r2SCAN+rVV10 with HSE06 band edges predicts that orthorhombic PtSi (100) on an orthorhombic Sr2In2O5 (100) substrate (remark: this method failed a lab check: a barrier's change between two metals on one substrate) has an electron Schottky barrier of 0.05 eV and a hole Schottky barrier of 2.24 eV. r2SCAN+rVV10 with HSE06 band edges predicts that cubic Ir (100) on a rhombohedral Al6Ge5 (11-20) substrate (remark: this method failed a lab check: a barrier's change between two metals on one substrate) has an electron Schottky barrier of 0.95 eV and a hole Schottky barrier of -0.14 eV. r2SCAN with HSE06 band edges gives Si (110) covered by Zr3Ir (remark: this method failed its lab check) an electron Schottky barrier of 0.21 eV and a hole Schottky barrier of 0.91 eV. r2SCAN with HSE06 band edges gives InP (110) covered by Ti3SiC2 (remark: this method failed a lab check: a barrier's change between two contacts on one III–V crystal; this method failed a lab check: a barrier's change between two nitrides or other such compounds on Si or Ge) an electron Schottky barrier of 0.08 eV and a hole Schottky barrier of 1.26 eV. r2SCAN with HSE06 band edges gives SiGe (001) covered by ZrCu5 (remark: this method failed its lab check) an electron Schottky barrier of 0.37 eV and a hole Schottky barrier of 0.66 eV. r2SCAN+rVV10 with HSE06 band edges predicts that cubic Cu3Au (110) on a cubic Gd2O3 (110) substrate (remark: this method failed a lab check: a barrier's change between two metals on one substrate; 4f levels left out) has an electron Schottky barrier of 1.95 eV and a hole Schottky barrier of 3.44 eV. HSE06 predicts that H in an interstitial site at the interface between Y3Si5(0001) and the Si(111) substrate (incorporated dose: 1.3x10^14 at/cm2) (remark: an idealized interface; the same calculation in r2SCAN failed its lab check) has an n-type SBH of 0.18 eV and a φB,p of 0.97 eV. r2SCAN with hybrid band edges gives amorphous La0.7Zr0.3O1.65 on monolayer WS2 (remark: a learned potential made the glass; this method failed its lab check) a conduction-band offset (insulator minus the semiconductor) of 3.221 eV and a valence-band offset (semiconductor minus the insulator) of 0.154 eV. r2SCAN+rVV10 with HSE06 band edges predicts that Sn (100) on a SrO (110) substrate has an electron Schottky barrier of 1.14 eV. r2SCAN with HSE06 band edges gives 6H-SiC (000-1) covered by Mg2Au (remark: this method failed its lab check) an electron Schottky barrier of 0.63 eV and a hole Schottky barrier of 2.28 eV. r2SCAN with hybrid band edges predicts that the GaN/a-Ge0.6Ti0.4O2 interface (remark: a learned potential made the glass; this method failed a lab check: barrier for electrons) has a conduction-band offset (insulator minus the semiconductor) of 1.438 eV. r2SCAN with HSE06 band edges gives Si (001) covered by ScSb (remark: this method failed its lab check) an electron Schottky barrier of 0.07 eV and a hole Schottky barrier of 1.04 eV.